{"compound": "Ge2O7Rb2Si2", "space_group": "P-3m1", "method": "G0W0@r²SCAN, before the exciton", "calculated QP gap Eg (G₀W₀, no e–h interaction) [eV]": 5.86}
{"compound": "YGaS2", "space_group": "R3m", "method": "G0W0@r²SCAN, before the exciton", "calculated QP gap Eg (G₀W₀, no e–h interaction) [eV]": 2.20}